First-principles data

Fe4Ru8MgInGa2 in I4/mmm, #139 | GGA-PBEsol | net magnetic moment μ: 0.7 μB/atom